DFT results

1. cubic boron arsenide (BAs) [F-43m, cubic], (111)[11-2] shear superimposed on a constant hydrostatic tensile stress of 2 GPa, other stress components relaxed, stress and strain relative to the hydrostatic state: r²SCAN τ_true at shear strain γ = 1.4% 1.66 GPa, τ_true at shear strain γ = 3.5% 4.04 GPa, τ_true at shear strain γ = 7% 7.70 GPa, τ_true at shear strain γ = 10.5% 10.9 GPa, τ_true at shear strain γ = 14% 13.5 GPa, τ_true at shear strain γ = 17.5% 15.5 GPa
2. NiAl [Pm-3m], in shear on (001) along [100], other stresses relaxed: GGA-PBEsol (remark: past the first instability in r2SCAN) τ_true at shear strain γ = 19.2% 19.5 GPa, τ_true at shear strain γ = 21% 20.2 GPa, τ_true at shear strain γ = 22.6% 20.2 GPa, τ_true at shear strain γ = 24.5% 20.1 GPa, τ_true at shear strain γ = 28% 19.6 GPa
3. aluminum nitride (AlN) [P6_3mc, hexagonal], ordered alloy with oxygen at a site fraction x = 1/8 on the nitrogen sublattice, wurtzite, neutral Al8N7O cell (Cm), shear on the (10-10) plane in the [-12-10] direction, other stresses relaxed: r²SCAN (remark: the cell distorts with no load, and only one orientation of that was followed) τ_true at shear strain γ = 21% 17.5 GPa, τ_true at shear strain γ = 22.6% 17.6 GPa, τ_true at shear strain γ = 24.5% 17.4 GPa
4. hexagonal tungsten carbide (WC) [P-6m2, hexagonal], WC-type, (0001)[1-100] shear under a constant hydrostatic pressure of 4 GPa, other stress components relaxed, stress and strain relative to the hydrostatic state: RPBE τ_true at shear strain γ = 1.4% 4.22 GPa, τ_true at shear strain γ = 3.5% 10.5 GPa, τ_true at shear strain γ = 7% 20.3 GPa, τ_true at shear strain γ = 10.5% 28.7 GPa, τ_true at shear strain γ = 12.2% 31.8 GPa, τ_true at shear strain γ = 14% 33.9 GPa
5. hexagonal titanium diboride (TiB2) [P6/mmm, hexagonal], AlB2-type, (0001)[1-100] shear, other stress components relaxed: GGA-PBEsol τ_true at shear strain γ = 21% 44.2 GPa, τ_true at shear strain γ = 24.5% 46.9 GPa, τ_true at shear strain γ = 28% 48.4 GPa, τ_true at shear strain γ = 31.5% 48.2 GPa, τ_true at shear strain γ = 35% 47.0 GPa
6. cubic rhodium aluminide (RhAl) [Pm-3m, cubic], shear plane (110), shear direction [1-11], remaining stresses zero: r²SCAN τ_true at shear strain γ = 1.4% 1.64 GPa, τ_true at shear strain γ = 3.5% 3.67 GPa, τ_true at shear strain γ = 7% 5.64 GPa, τ_true at shear strain γ = 10.5% 7.75 GPa, τ_true at shear strain γ = 14% 9.75 GPa, τ_true at shear strain γ = 17.5% 11.5 GPa
7. hexagonal vanadium disilicide (VSi2) [P6_222, hexagonal], C40, [-12-10](0001) shear, all other σ_ij = 0: GGA-PBEsol τ_true at shear strain γ = 19.2% 22.9 GPa, τ_true at shear strain γ = 20% 22.9 GPa, τ_true at shear strain γ = 21% 22.8 GPa, τ_true at shear strain γ = 24.5% 9.19 GPa
8. cubic CuBe [Pm-3m, cubic], shear plane (110), shear direction [001], remaining stresses zero: GGA-PBEsol τ_true at shear strain γ = 1.4% 1.89 GPa, τ_true at shear strain γ = 3.5% 4.65 GPa, τ_true at shear strain γ = 7% 8.93 GPa, τ_true at shear strain γ = 10.5% 12.3 GPa
9. orthorhombic palladium monosilicide (PdSi) [Pnma, orthorhombic], MnP structure with b < a < c, sheared on the (001) plane in the [010] direction, remaining stresses relaxed to zero: GGA-PBEsol τ_true at shear strain γ = 1.4% 1.21 GPa, τ_true at shear strain γ = 3.5% 3.00 GPa, τ_true at shear strain γ = 7% 5.69 GPa, τ_true at shear strain γ = 10.5% 7.19 GPa
10. cubic indium antimonide (InSb) [F-43m, cubic], shear plane (111), shear direction [-1-12], remaining stresses zero: GGA-PBEsol τ_true at shear strain γ = 1.4% 0.24 GPa, τ_true at shear strain γ = 3.5% 0.61 GPa, τ_true at shear strain γ = 7% 1.27 GPa, τ_true at shear strain γ = 10.5% 1.94 GPa, τ_true at shear strain γ = 14% 2.59 GPa, τ_true at shear strain γ = 17.5% 3.14 GPa
11. hexagonal ruthenium (Ru) [P6_3/mmc, hexagonal], shear plane (11-20), shear direction [0001], remaining stresses zero: RPBE (remark: past the first instability in r2SCAN) τ_true at shear strain γ = 14% 18.4 GPa, τ_true at shear strain γ = 17.5% 19.1 GPa, τ_true at shear strain γ = 19.2% 18.6 GPa, τ_true at shear strain γ = 21% 17.3 GPa
12. ZrO2 [Pca21], polar orthorhombic structure, axes b < c < a, in shear on (001) along [010], other stresses relaxed: r²SCAN τ_true at shear strain γ = 1.4% 1.20 GPa, τ_true at shear strain γ = 3.5% 2.99 GPa, τ_true at shear strain γ = 5.2% 4.43 GPa, τ_true at shear strain γ = 6.1% 5.12 GPa, τ_true at shear strain γ = 7% 5.80 GPa, τ_true at shear strain γ = 8.8% 7.01 GPa
13. cubic cobalt disilicide (CoSi2) [Fm-3m, cubic], fluorite phase, (110)[001] shear deformation with the remaining strain components free to relax: r²SCAN τ_true at shear strain γ = 1.4% 1.41 GPa, τ_true at shear strain γ = 3.5% 3.51 GPa, τ_true at shear strain γ = 7% 6.47 GPa, τ_true at shear strain γ = 10.5% 8.46 GPa
14. tetragonal barium titanate (BaTiO3) [P4mm, tetragonal], tetragonal perovskite, shear loading on (010) toward [101] with all other stresses fully relaxed: r²SCAN (remark: in r2SCAN the structure is unstable, or nearly so, even before it's strained; the structure may change to another form before the highest stress; past the peak, where the crystal may have given way) τ_true at shear strain γ = 36.8% 0.64 GPa
15. cubic platinum dialuminide (PtAl2) [Fm-3m, cubic], fluorite phase, (111)[11-2] shear deformation with the remaining strain components free to relax: r²SCAN (remark: past the first instability in r2SCAN) τ_true at shear strain γ = 17.5% 7.93 GPa, τ_true at shear strain γ = 21% 9.03 GPa, τ_true at shear strain γ = 24.5% 10.2 GPa, τ_true at shear strain γ = 28% 11.3 GPa, τ_true at shear strain γ = 31.5% 12.8 GPa, τ_true at shear strain γ = 33% 12.9 GPa
16. orthorhombic disilicon dinitride oxide (Si2N2O) [Cmc2_1, orthorhombic], sinoite, c < b < a, (100) plane sheared along [001], other stress components allowed to relax: RPBE τ_true at shear strain γ = 21% 12.7 GPa, τ_true at shear strain γ = 24.5% 14.7 GPa, τ_true at shear strain γ = 28% 16.5 GPa, τ_true at shear strain γ = 31.5% 17.6 GPa, τ_true at shear strain γ = 32.4% 17.7 GPa, τ_true at shear strain γ = 33.2% 17.6 GPa
17. WS2 [P63/mmc], 2H polytype, in shear on (0001) along [2-1-10], other stresses relaxed: rev-vdW-DF2 τ_true at shear strain γ = 8.8% 0.65 GPa, τ_true at shear strain γ = 10.5% 0.55 GPa
18. germanium (Ge) [Fd-3m, cubic], ordered alloy with phosphorus at a site fraction x = 1/16 on the germanium sublattice, electrically neutral F-43m cell of Ge15P, shear loading along [11-2] on (111), fully relaxed apart from the imposed shear: RPBE τ_true at shear strain γ = 21% 3.94 GPa, τ_true at shear strain γ = 24.5% 4.18 GPa, τ_true at shear strain γ = 28% 4.28 GPa, τ_true at shear strain γ = 29.8% 4.30 GPa, τ_true at shear strain γ = 30.6% 4.30 GPa, τ_true at shear strain γ = 31.5% 4.26 GPa
19. cubic zirconium nitride (ZrN) [Fm-3m, cubic], shear plane (111), shear direction [1-10], remaining stresses zero: r²SCAN τ_true at shear strain γ = 21% 28.4 GPa, τ_true at shear strain γ = 24.5% 29.2 GPa, τ_true at shear strain γ = 28% 28.8 GPa, τ_true at shear strain γ = 31.5% 26.8 GPa